crystal & symmetry & system & theory & remark & result \\
\hline
B-segregated Mo(110)/3C-SiC(111) coincidence interface, Si-terminated & - & one solute per 0.84 nm² of interface, lattice-matched at 6:5 surface cells with a 19.5° twist, mismatch strain of 2.3% and 0.2% taken up by SiC & RPBE & the same calculation in r2SCAN missed its lab check; an idealized interface, with no sites tried inside the SiC; includes a transfer of charge that parted faces wouldn't have & Rice-Wang change in work of separation per solute atom, solute on the SiC fracture surface (negative if embrittling) -0.41 eV \\
an adlayer of WCp on W(110) & - & 1.78 nm² cell & optB88-vdW//rev-vdW-DF2 & not checked against measurements & ΔEf per adsorbate at 0.6 nm^-2 vs. W(s), CH4(g), H2(g), mean 4.74 eV; ΔEf per adsorbate at 1.7 nm^-2 vs. W(s), CH4(g), H2(g), mean 4.33 eV; ΔEf per adsorbate at 2.2 nm^-2 vs. W(s), CH4(g), H2(g), mean 4.42 eV; ΔEf per adsorbate at 2.8 nm^-2 vs. W(s), CH4(g), H2(g), mean 4.40 eV; ΔEf per adsorbate at 3.4 nm^-2 vs. W(s), CH4(g), H2(g), mean 4.46 eV; ΔEf per adsorbate at 3.9 nm^-2 vs. W(s), CH4(g), H2(g), mean 4.68 eV \\
wurtzite beryllia & P63mc, #186 & V_O, q = +2 & r2SCAN & - & mean Bader charge on 3 Be atoms at 2.1 Å from the defect centre 1.70 e; net Bader charge of one beryllium atom located 2.3 Å from the centre of the defect 1.71 e; mean Bader charge on 12 O atoms at 2.7 Å from the defect centre -1.72 e \\
single Nb atom on free-standing graphene with a 3-atom vacancy cluster (trivacancy) & - & - & RPBE on r2SCAN+rVV10 geometries & the same calculation in r2SCAN+rVV10 missed its lab check & binding energy at the global-minimum site with respect to the free atom, positive if bound 7.94 eV; energy at the penetration transition state, referenced to the free atom -7.92 eV; ΔE_min (ref. adatom on pristine sheet) -7.21 eV; transition-state energy of through-layer migration, adatom on the pristine layer as reference -7.19 eV \\
α-quartz silicon dioxide & P3221, #154 & Ir_i, spin-polarized, total moment 1 μB at charge state +2 and 2 μB at charge state +1, not the lowest-energy structure but a metastable one at charge state +1 & HISS & a lower electronic state was found; such barriers missed their lab check, and real ones can be far lower & Marcus barrier for electron capture in charge state +2 1.94 eV; height of the crossing point above the initial-state minimum in the configuration coordinate diagram, hole capture at q = +1 1.07 eV; activation barrier for capture of a hole at charge +1, Marcus model 0.30 eV \\
a-InGaZnO4 (low density, 5.24 g/cc) & - & O atom (bonded to 1 In, 1 Ga and 1 Zn; to 1 In, 1 Ga and 2 Zn without the defect; 3.34 Å from the defect) at interstitial H (charge +1; as a hydroxyl; nearest metals In at 2.6 Å, Zn at 2.6 Å, Ga at 2.7 Å, In at 2.8 Å and Zn at 2.8 Å) & r2SCAN & not checked against measurements; a learned potential made the glass; without the cell's charged background, about 0.2 eV higher per unit of positive charge; with the core hole its sign may differ & initial-state O 1s core-level binding energy shift relative to the O average in the defect-free film -0.42 eV; defect-induced initial-state shift in the O 1s binding energy of the same atom 0.03 eV \\
ordered Hf0.5Zr0.5O2 & Pc, #7 & V_Hf–V_O center, alloy with ordered site occupancies, energetically preferred defect structure taken separately for each charge & r2SCAN & not checked against measurements & ΔV_rel (q = -3, EF = EV) 7.1 Å3; Ω_rel for q = -3 with EF at the conduction-band minimum 0.8 Å3 \\
Cr3Si-type AlMo3 & - & cell and coordinates from the r²SCAN meta-GGA & LAK & - & ρλ at constant λ 14.0 ×10⁻¹⁶ Ω m² \\
rutile TiO2 with 1 Si for Ti in 8 formula units & - & (101) film clamped to the lattice of MoO2, space group P1, the ideal rutile cell's axes, single domain at 0 K and fixed strain & r2SCAN+rVV10 with PBEsol's Born charges and ε∞ & this method missed its lab check; the cell is polar, so this may be a frozen ferroelectric's response; undoped rutile TiO2 comes out much too soft & lowest principal static dielectric constant 54.6; middle eigenvalue of the static dielectric tensor 89.7; static dielectric constant κ along the highest-permittivity principal axis 115 \\
the gas-phase reaction Ba(OH)2 → Ba(OH) + OH & - & - & a collision-limit estimate on PBE0-D3(BJ) & not checked against measurements & upper bound on log10(k∞/s⁻¹) at 200 °C -30.2; upper bound on log10(k∞/s⁻¹) at 300 °C -22.1; upper bound on log10(k∞/s⁻¹) at 400 °C -16.3 \\
Mo-doped monoclinic ZrO2 (P21/c) with 12.5% of cation sites doped and charge-compensating cation vacancies on 6.25% of cation sites & - & stress-free, Zr26Mo4O64 SQS supercell, one configuration & r2SCAN & not checked against measurements & theoretical band gap (counting any defect levels) 2.25 eV \\
one gold atom on a suspended hexagonal BN single layer with one nitrogen monovacancy & - & - & HSE06+rVV10 on r2SCAN+rVV10 geometries & not checked against measurements & ΔE‡ for downward passage through the sheet, relative to the landing site on the upper face 3.53 eV; energy barrier for penetration through the sheet from below, measured from the landing site 3.55 eV \\
first intermediate in the aqueous cleavage of the Si-O bond of SiF3-OB(OH)3⁻ (a cluster model of borosilicate glass) by HF & - & 3 further explicit waters, etchant at 1 mol/L, associative path; at this point: adduct & ωB97M-V/SMD//B3LYP-D4 & - & Wiberg bond index (WBI) for the Si-O bond to the departing group 0.74; IAO partial charge of the central Si 2.04 e; IAO charge on the leaving O -0.91 e \\
O_i in a-In-Ga-O (In:Ga = 1:2) & - & at a site where it rests at charge 0 as a peroxide ion, with O bonded to Ga at 2.01 Å, Ga at 2.10 Å, In at 2.45 Å, and O bonded to Ga at 1.94 Å, In at 2.33 Å, Fermi level at the conduction band minimum, against ½O2 & HSE06 (relaxed in HSE06) & a learned potential made the glass; not checked against measurements, and a related check on crystals missed; one site in one model & energy required to form the defect in charge state 0 0.89 eV; energy required to form the defect in charge state -1 0.21 eV; energy required to form the defect in charge state -2 -1.49 eV \\
isolated chlorine atom on freestanding graphene with a one-ring, six-atom nanopore whose 6 rim carbons are replaced by nitrogen & - & at the landing position & HSE06-D3(BJ) on r2SCAN+rVV10 geometries & - & total magnetic moment 1 μ_B \\
CH3CH(CH3)NC(CH3)NC(CH3)CH3* → CH3CH(CH3)NC(CH3)NC(CH2)CH3* + H* on Cu(111) & - & - & harmonic transition-state theory on RPBE//rev-vdW-DF2 & the reactant is unbound in this method, so this means little & log10(kf/s⁻¹) at 200 °C 10.7; log10(kf/s⁻¹) at 300 °C 11.3; log10(kf/s⁻¹) at 400 °C 11.8 \\
product complex of the gas-phase ligand exchange Ru(acac)2(CO)2 + SiH2Cl2 → Ru(acac)Cl(CO)2 + SiH2ClOC(CH3)(CHC(CH3)(O)) & - & singlet; acac: acetylacetonate & ωB97M-V//ωB97X-D3(BJ) & not checked against measurements & H_rel (298 K, separated reactants as zero) -41.8 kJ mol⁻¹ \\
clean (0001) facet of Ru & - & pyridine adsorbed, supercell area of 1.01 nm² & rev-vdW-DF2//r2SCAN+rVV10 & this method missed its lab check on desorption & molecular E_ads, negative for exothermic adsorption -2.39 eV \\
fluorinated α-Al2O3 (0001) surface with an F coverage of 15.3 nm⁻² & - & reaction Al(NMe2)* + 2 F* → Al vacancy + AlF2(NMe2)(g) at a top Al atom (originally bonded to 3 O and 3 F), cell area 1.37 nm² & r2SCAN+rVV10 & not checked against measurements & desorption energy (E_des) of the etch product 3.75 eV \\
m-ZrO2(-111) surface hydroxylated with 4.5 bridge-bonded OH per nm² & - & reaction O-H* + Zr(NMe2)4 → O-Zr(NMe2)3* + HNMe2 (first ligand exchange), surface supercell of 1.33 nm² & r2SCAN+rVV10 & - & R(H-N) in the transition-state geometry, new bond 1.40 Å; R(Zr-O) in the transition-state geometry, new bond 2.32 Å; transition-state interatomic distance of the O–H bond broken in the reaction 1.15 Å; transition-state interatomic distance of the Zr–N bond broken in the reaction 2.30 Å; νi(TS), lower bound 649 1/cm \\
gallium(III) phosphide (GaP) & - & Zn_Ga, -1 charge state, 1 × 10²⁰ defects per cm³, at 300 K within the relaxation time approximation, excluding scattering by free carriers & HSE06 (partly with r2SCAN force constants) + T-matrix and Boltzmann transport & the same calculation in r2SCAN missed its lab check on dopants that give free carriers; the defect's scattering is probably a little low & phonon frequency at 50% cumulative lattice thermal conductivity 2.0 THz; phonon mean free path Λ corresponding to a normalized cumulative thermal conductivity of 50% 860 nm \\
the gas-phase dissociative electron attachment e⁻ + GaH2Cl → GaHCl⁻ + H & - & - & PBE0-D3(BJ)//ωB97X-D3(BJ) & not checked against measurements & Eth (thermochemical, 0 K) 1.29 eV \\
H interstitial near the interfaces of a Hf0.5Zr0.5O2/SiO2/Si(001) gate stack & - & 1.4 Å into the amorphous Hf0.5Zr0.5O2 from interface 3, the second interface of SiO2 with Hf0.5Zr0.5O2, bonded to 1 O at charge +1, bonded to 2 Hf + 1 Zr at charge -1 & HISS & one site in one model; includes a wider rearrangement of the stack; its depth differs with its charge; the same calculation in HSE06 missed its lab check & +1/-1 CTL with respect to the VBM of Si 0.76 eV \\
Pt(111) without adsorbates & - & one impact of a neutral 6.8 eV Xe atom, angle to normal: 45°, impact parameters: 1.17 Å and 1.94 Å (two top-layer Pt atoms), slab temperature: 0 K, depth origin: topmost host atom, positive downward & r2SCAN molecular dynamics & one trajectory, not a mean & total kinetic energy of the slab atoms after 119.8 fs 0.92 eV; total kinetic energy of the slab atoms after 143.7 fs 1.88 eV; total kinetic energy of the slab atoms after 201.3 fs 1.25 eV; total kinetic energy of the slab atoms after 256.4 fs 1.09 eV; total kinetic energy of the slab atoms after 284.1 fs 1.13 eV; total kinetic energy of the slab atoms after 339.7 fs 1.51 eV \\